DFT results

r2SCAN+SOC predicts that TaW4Mo4 (space group I4/mmm) has a DOS near E_F (about ±0.2 eV) of 0.432 states/eV per atom. r2SCAN meta-GGA gives the (010) surface of Ba4Ag2N (space group P21/m) (3.8 Å film) (remark: doubtful: the cells may differ in a second way, such as a distortion that only some of them made, so their differences needn't come from the stated change) a DOS near E_F (about ±0.2 eV) of 1.071 states/eV per atom. optB88-vdW gives NbRh₂Zn(1 0 0) surface (space group I4/mmm) (slab thickness = 6.1 Å) a DOS near E_F (about ±0.2 eV) of 1.033 states/eV per atom. HSE06 hybrid DFT gives a (0001)-oriented film of Pt₂Cu (roughly 13 angstroms thick) a DOS near E_F (about ±0.2 eV) of 0.594 states/eV per atom. r2SCAN meta-GGA gives a (112̄0)-oriented film of YCuP (thickness ≈ 8 Å, indices referred to the ordered cell) a DOS near E_F (about ±0.2 eV) of 0.673 states/eV per atom. WC gives Mg₂IrSi₂ (space group P4/mbm) a DOS near E_F (about ±0.2 eV) of 0.160 states/eV per atom. OFR2 gives Ti₅Sb (space group Cmmm) a DOS near E_F (about ±0.2 eV) of 1.143 states/eV per atom. optPBE-vdW gives a (101̄0)-oriented film of Pd₂Te₃ (roughly 11 angstroms thick) (remark: doubtful) a DOS near E_F (about ±0.2 eV) of 0.344 states/eV per atom. r2SCAN+SOC predicts that Y₄Au₃Zn(1 1 0) surface (space group P4/mmm) (slab thickness = 5.0 Å) has a DOS near E_F (about ±0.2 eV) of 0.862 states/eV per atom. HSEsol gives the (110) surface of V5Cr4Ni (space group P4/mmm) (8.2 Å film) a DOS near E_F (about ±0.2 eV) of 0.649 states/eV per atom. HSE06 hybrid DFT predicts that In2Te3 (space group R-3c) has a DOS near E_F (about ±0.2 eV) of 0.117 states/eV per atom. DFT (PBEsol) gives the (010) surface of Sr2GdO4 (space group Pbam) (15.1 Å film) a DOS near E_F (about ±0.2 eV) of 0.550 states/eV per atom, a spin polarization near the Fermi level of 99.86 % and a largest atomic spin magnetic moment of 6.616 Bohr magnetons.